[r²SCAN] SiTaV in P4/nmm, #129: Ta 5d PDOS at E_F (states/eV/Ta atom) = 0.64, V 3d PDOS at E_F (states/eV/V atom) = 0.71, Si 3p PDOS at E_F (states/eV/Si atom) = 0.069
[r²SCAN] TiV₆W in Amm2, #38: Ti 3d PDOS at E_F (states/eV/Ti atom) = 0.94, V 3d PDOS at E_F (states/eV/V atom) = 1.16, W 5d PDOS at E_F (states/eV/W atom) = 0.49
[r²SCAN] HPTi in P6̄m2, #187: Ti 3d PDOS at E_F (states/eV/Ti atom) = 0.11, P 3p PDOS at E_F (states/eV/P atom) = 0.010, H 1s PDOS at E_F (states/eV/H atom) = 0.002
[r²SCAN] PdPtCu2 in P4/mmm: Pd 4d PDOS at E_F (states/eV/Pd atom) = 0.56, Pt 5d PDOS at E_F (states/eV/Pt atom) = 0.85, Cu 3d PDOS at E_F (states/eV/Cu atom) = 0.38
[r²SCAN] As₃Au₄Ba in P4/mmm, #123: Ba 5d PDOS at E_F (states/eV/Ba atom) = 0.24, Au 5d PDOS at E_F (states/eV/Au atom) = 0.11, As 4s PDOS at E_F (states/eV/As atom) = 0.018, As 4p PDOS at E_F (states/eV/As atom) = 0.36
[r²SCAN] Au₄Ca₂CuGa₃ in P4̄m2, #115: Ca 3d PDOS at E_F (states/eV/Ca atom) = 0.38, Cu 3d PDOS at E_F (states/eV/Cu atom) = 0.10, Au 5d PDOS at E_F (states/eV/Au atom) = 0.10, Ga 4s PDOS at E_F (states/eV/Ga atom) = 0.069, Ga 4p PDOS at E_F (states/eV/Ga atom) = 0.64
[r²SCAN] AlMnRuTa in P4mm, #99: Ta 5d PDOS at E_F (states/eV/Ta atom) = 0.44, Mn 3d PDOS at E_F (states/eV/Mn atom) = 0.77, Ru 4d PDOS at E_F (states/eV/Ru atom) = 0.30, Al 3p PDOS at E_F (states/eV/Al atom) = 0.076
[r²SCAN] Al₄CuGa₃Sr₂ in P4̄m2, #115: Sr 4d PDOS at E_F (states/eV/Sr atom) = 0.32, Cu 3d PDOS at E_F (states/eV/Cu atom) = 0.097, Ga 4s PDOS at E_F (states/eV/Ga atom) = 0.016, Ga 4p PDOS at E_F (states/eV/Ga atom) = 0.24, Al 3p PDOS at E_F (states/eV/Al atom) = 0.24
[r²SCAN] AlZr₃ in I4/mmm, #139: Zr 4d PDOS at E_F (states/eV/Zr atom) = 0.97, Al 3p PDOS at E_F (states/eV/Al atom) = 0.39
[r²SCAN] NbRu₂Zn in Fm3̄m, #225: Nb 4d PDOS at E_F (states/eV/Nb atom) = 0.44, Ru 4d PDOS at E_F (states/eV/Ru atom) = 1.12, Zn 3d PDOS at E_F (states/eV/Zn atom) = 0.034
[r²SCAN] La₃N₆V₂ in I4/mmm, #139: La 5d PDOS at E_F (states/eV/La atom) = 0.20, La 4f PDOS at E_F (states/eV/La atom) = 0.054, V 3d PDOS at E_F (states/eV/V atom) = 0.75, N 2p PDOS at E_F (states/eV/N atom) = 0.065
[r²SCAN] Au₂NiSn₂ in I4₁/amd, #141: Ni 3d PDOS at E_F (states/eV/Ni atom) = 0.46, Au 5d PDOS at E_F (states/eV/Au atom) = 0.097, Sn 5s PDOS at E_F (states/eV/Sn atom) = 0.12, Sn 5p PDOS at E_F (states/eV/Sn atom) = 0.42
[r²SCAN] C₂KO₆Pb in C2/c, #15: Pb 6s PDOS at E_F (states/eV/Pb atom) = 0.61, Pb 6p PDOS at E_F (states/eV/Pb atom) = 0.026, C 2p PDOS at E_F (states/eV/C atom) = 0.015, O 2p PDOS at E_F (states/eV/O atom) = 0.26
[r²SCAN] Cu₅Ga₂Sr in Immm, #71: Sr 4d PDOS at E_F (states/eV/Sr atom) = 0.56, Cu 3d PDOS at E_F (states/eV/Cu atom) = 0.11, Ga 4s PDOS at E_F (states/eV/Ga atom) = 0.061, Ga 4p PDOS at E_F (states/eV/Ga atom) = 0.63
[r²SCAN] ordered YGa₁.₅Al₀.₅ in Fmmm, #69: Y 4d PDOS at E_F (states/eV/Y atom) = 0.74, Ga 4s PDOS at E_F (states/eV/Ga atom) = 0.013, Ga 4p PDOS at E_F (states/eV/Ga atom) = 0.18, Al 3p PDOS at E_F (states/eV/Al atom) = 0.20
[r²SCAN] Cs₃CuF₇ in P4/mbm, #127: Cu 3d PDOS at E_F (states/eV/Cu atom) = 1.48, F 2p PDOS at E_F (states/eV/F atom) = 0.59
[r²SCAN] Rh₄Sc₅Y in P4/mmm, #123: Y 4d PDOS at E_F (states/eV/Y atom) = 1.66, Sc 3d PDOS at E_F (states/eV/Sc atom) = 0.51, Rh 4d PDOS at E_F (states/eV/Rh atom) = 0.29
[r²SCAN] SrIrPtGa2 in P4/nmm: Sr 4d PDOS at E_F (states/eV/Sr atom) = 0.31, Ir 5d PDOS at E_F (states/eV/Ir atom) = 0.45, Pt 5d PDOS at E_F (states/eV/Pt atom) = 0.54, Ga 4s PDOS at E_F (states/eV/Ga atom) = 0.067, Ga 4p PDOS at E_F (states/eV/Ga atom) = 0.39
[r²SCAN+rVV10] Ba₂SnTe₅ in Pnma, #62: Ba 5d PDOS at E_F (states/eV/Ba atom) = 0.028, Sn 5s PDOS at E_F (states/eV/Sn atom) = 0.078, Sn 5p PDOS at E_F (states/eV/Sn atom) = 0.010, Te 5s PDOS at E_F (states/eV/Te atom) = 0.002, Te 5p PDOS at E_F (states/eV/Te atom) = 0.066
[r²SCAN] CuPd₁₄Rh in Amm2, #38: Rh 4d PDOS at E_F (states/eV/Rh atom) = 1.56, Pd 4d PDOS at E_F (states/eV/Pd atom) = 1.02, Cu 3d PDOS at E_F (states/eV/Cu atom) = 0.35
[r²SCAN] Al₄AuCu in P4/mmm, #123: Cu 3d PDOS at E_F (states/eV/Cu atom) = 0.048, Au 5d PDOS at E_F (states/eV/Au atom) = 0.049, Al 3p PDOS at E_F (states/eV/Al atom) = 0.30
[r²SCAN] CaMnSb₃ in Pbcm, #57: Ca 3d PDOS at E_F (states/eV/Ca atom) = 0.22, Mn 3d PDOS at E_F (states/eV/Mn atom) = 0.17, Sb 5s PDOS at E_F (states/eV/Sb atom) = 0.015, Sb 5p PDOS at E_F (states/eV/Sb atom) = 0.22
[r²SCAN] Co₄GaSc₄ in C2/m, #12: Sc 3d PDOS at E_F (states/eV/Sc atom) = 0.58, Co 3d PDOS at E_F (states/eV/Co atom) = 0.55, Ga 4s PDOS at E_F (states/eV/Ga atom) = 0.025, Ga 4p PDOS at E_F (states/eV/Ga atom) = 0.51
[r²SCAN] AgIn₄PdSr₂ in Amm2, #38: Sr 4d PDOS at E_F (states/eV/Sr atom) = 0.34, Pd 4d PDOS at E_F (states/eV/Pd atom) = 0.14, Ag 4d PDOS at E_F (states/eV/Ag atom) = 0.041, In 5s PDOS at E_F (states/eV/In atom) = 0.074, In 5p PDOS at E_F (states/eV/In atom) = 0.41
[r²SCAN] B₄Fe₂V in Immm, #71: V 3d PDOS at E_F (states/eV/V atom) = 0.77, Fe 3d PDOS at E_F (states/eV/Fe atom) = 0.75, B 2p PDOS at E_F (states/eV/B atom) = 0.078
[r²SCAN] As₂Ni₁₃ in P1̄, #2: Ni 3d PDOS at E_F (states/eV/Ni atom) = 1.17, As 4s PDOS at E_F (states/eV/As atom) = 0.080, As 4p PDOS at E_F (states/eV/As atom) = 0.27
[r²SCAN] B₄TiW₃ in Pmm2, #25: Ti 3d PDOS at E_F (states/eV/Ti atom) = 0.71, W 5d PDOS at E_F (states/eV/W atom) = 0.54, B 2p PDOS at E_F (states/eV/B atom) = 0.081
[r²SCAN] Mo₅NbV₂W in Cmc2₁, #36: Nb 4d PDOS at E_F (states/eV/Nb atom) = 0.41, V 3d PDOS at E_F (states/eV/V atom) = 0.65, W 5d PDOS at E_F (states/eV/W atom) = 0.31, Mo 4d PDOS at E_F (states/eV/Mo atom) = 0.38
[r²SCAN] Sc2Mg2AuHgZn2 in P-4m2: Sc 3d PDOS at E_F (states/eV/Sc atom) = 0.59, Au 5d PDOS at E_F (states/eV/Au atom) = 0.052, Hg 5d PDOS at E_F (states/eV/Hg atom) = 0.016, Zn 3d PDOS at E_F (states/eV/Zn atom) = 0.006
[r²SCAN] AlPd₈Pt₂ in C2/m, #12: Pd 4d PDOS at E_F (states/eV/Pd atom) = 1.19, Pt 5d PDOS at E_F (states/eV/Pt atom) = 1.60, Al 3p PDOS at E_F (states/eV/Al atom) = 0.15
[r²SCAN] Pt5CdAs in P4/mmm: Pt 5d PDOS at E_F (states/eV/Pt atom) = 0.43, Cd 4d PDOS at E_F (states/eV/Cd atom) = 0.012, As 4s PDOS at E_F (states/eV/As atom) = 0.032, As 4p PDOS at E_F (states/eV/As atom) = 0.21
[r²SCAN] NSbTi₃ in Cmcm, #63: Ti 3d PDOS at E_F (states/eV/Ti atom) = 1.10, Sb 5s PDOS at E_F (states/eV/Sb atom) = 0.019, Sb 5p PDOS at E_F (states/eV/Sb atom) = 0.19, N 2p PDOS at E_F (states/eV/N atom) = 0.056